dihafnium sulfide (Hf2S) (space group P63/mmc), uniaxial strain ε = +2.4% along [11-20] by HSE03 (remark: without LO-TO splitting) → highest phonon wavenumber at q = 0 (without LO–TO splitting) 320 cm⁻¹
ordered Ta0.75Nb0.25Te2 (space group R-3m) by vdW-DF-cx → ΔHf -0.33 eV per atom
ordered Zr0.5Ti0.5B2 (space group P6/mmm) by r²SCAN (remark: doubtful: two programs disagree under PBEsol) → c-axis resistivity due to electron-phonon scattering at 300 K 7.705 μΩ cm
ScRhIr2 (space group P4/mmm) by LDA (remark: without LO-TO splitting) → highest phonon wavenumber at q = 0 (without LO–TO splitting) 265 cm⁻¹
YSc2InN4 (space group R3m) by TM → theoretical minimum direct energy gap 1.597 eV
ScHf2Zr2 (space group C2/m) by rev-vdW-DF2 → ΔHf 0.05 eV per atom
L12 NbIr3, uniaxial strain ε = +3% along [110] by rev-vdW-DF2 → density of electronic states g(E) within roughly 0.2 eV on either side of the Fermi level 0.432 states/eV per atom, average electron speed at the Fermi level 5.801 10⁵ m/s, ΔE vs. the undeformed cell 20.32 meV per atom, axial stress under uniaxial loading (tensile positive) 13.96 GPa
ordered PbSe0.5Te0.5 (space group P4/nmm), +1.6% equibiaxial strain in (001) by SOGGA (remark: without LO-TO splitting) → highest phonon wavenumber at q = 0 (without LO–TO splitting) 125 cm⁻¹
NbAgCoNi3 (space group R3m) by RPA@PBEsol (remark: doubtful: it includes the strain energy of another functional's geometry) → ΔHf -0.07 eV per atom
K2BaPtO4 (space group I-4m2) by HSE06 → bulk modulus 59 GPa
MoAu3 (space group Pmmn) by PBEsol → density ρ 17.23 g/cc, mean nearest-neighbour distance 2.777 Å, cell length a 4.652 Å, b-axis length 5.927 Å, unit-cell parameter c 4.803 Å, mean Mo-site bond distance (CN = 12) 2.856 Å
ordered BeSn0.5Si0.5As2 (space group I-4) by PET-OMat-S (machine-learned potential) → arithmetic mean of the Voigt and Reuss shear moduli 46.33 GPa, E_Hill 112.9 GPa, elastic stiffness c11 111.4 GPa, elastic stiffness c12 44.66 GPa, elastic stiffness c13 44.48 GPa, elastic stiffness c33 111.4 GPa